Sr2Hf3S8 in C2/m, monoclinic | r2SCAN | volume: 26 Å³/atom
WZnAl2 in I-4m2, tetragonal, at 15 GPa | r2SCAN | volume: 13 Å³/atom